trigonal Ag$_{2}$ZnSiH$_{8}$ (space group P3m1, no. 156) | r2SCAN | average DOS within approximately ±0.4 eV of the Fermi level: 0.131 states/eV per atom
hexagonal ZrCo$_{6}$Ge$_{6}$ (space group P6/mmm, no. 191), +1.5% (0001) biaxial strain | PBEsol | average DOS within approximately ±0.4 eV of the Fermi level: 0.775 states/eV per atom
orthorhombic WTa$_{3}$O$_{8}$ (space group Pmmm, no. 47), -0.8% axial strain in the [100] direction | LAK | average DOS within approximately ±0.4 eV of the Fermi level: 0.374 states/eV per atom
orthorhombic Nb$_{2}$TiHfO$_{8}$ (space group Pmmm, no. 47) | LAK | average DOS within approximately ±0.4 eV of the Fermi level: 0.281 states/eV per atom | degree of spin polarisation around E$_{F}$: 69.88 % | highest spin magnetic moment among all atomic sites: 0.744 μ_B
trigonal WHf$_{3}$S$_{4}$Te$_{4}$ (space group P3m1, no. 156), lattice parameters set to WMo$_{3}$S$_{4}$Te$_{4}$ values | rVV10 | average DOS within approximately ±0.4 eV of the Fermi level: 0.584 states/eV per atom
trigonal Sn$_{2}$ZrMo$_{2}$S$_{10}$ (space group P-3m1, no. 164) | r2SCAN | average DOS within approximately ±0.4 eV of the Fermi level: 0.307 states/eV per atom | degree of spin polarisation around E$_{F}$: -8.02 % | highest spin magnetic moment among all atomic sites: 0.128 μ_B
Mo3ReS6Se2 (space group P3m1) | r2SCAN+rVV10 | average DOS within approximately ±0.4 eV of the Fermi level: 0.242 states/eV per atom
Ta3Te4 (space group P63/m) | PBE | average DOS within approximately ±0.4 eV of the Fermi level: 0.387 states/eV per atom
Ti2CoNi3Si6 (space group Amm2) | PBEsol | average DOS within approximately ±0.4 eV of the Fermi level: 0.333 states/eV per atom
WSnS4 (space group Pmma), +0.5% uniaxial strain along [010] | LDA (remark: doubtful) | average DOS within approximately ±0.4 eV of the Fermi level: 0.325 states/eV per atom
orthorhombic W$_{2}$GeSi$_{3}$ (space group Cmmm, no. 65) | PBE | average DOS within approximately ±0.4 eV of the Fermi level: 0.161 states/eV per atom
MnFeSb (space group P4/nmm), on the lattice of MnFeAs | PBEsol | average DOS within approximately ±0.4 eV of the Fermi level: 1.034 states/eV per atom | highest spin magnetic moment among all atomic sites: 1.860 μ_B